When the etch step (*O)2SiF2 + HF(g) + H2O(g) → (*O)SiF3 + *OH + H2O(g) (HF breaking the Si-O back bond, with H2O as the proton's relay; once the site has reacted with 2 HF) on bare α-quartz SiO₂(0001) closed by siloxane bridges (cell area 1.44 nm²) is calculated with rev-vdW-DF2//r2SCAN+rVV10 (remark: not checked against measurements), the ΔE_ads of the co-adsorbed reactant pair (negative if favorable) is -0.81 eV, the net energy change from isolated reactants to isolated products is -0.32 eV, the energy of reaction for the most favourable site examined, with reactants and products at infinite separation is -0.55 eV and the relative energy of the adsorbed product state (separated reactants = 0) is -0.91 eV.